DFT results

ordered Hf₀.₅Ti₀.₅Si (100) (Pmn2₁, no. 31), 7.4 Å thick film
functional: AM05
work function: 3.73 eV

Fe, slab model of the (0001) surface, ~10 Å thick, outermost Fe replaced by Ru
functional: DFT-LDA
work function: 5.73 eV